First-principles data

Q: What does DFT (PBEsol) give for the Ni_C defect in carbon [Fd3̄m, No. 227] (1 out of 54) (remark: doubtful: the moment doesn't fit the electron count, so bands are partly filled on this k-mesh)?
A: The total spin moment per cell is 0.813 Bohr magnetons and the maximum local spin moment is 0.337 Bohr magnetons.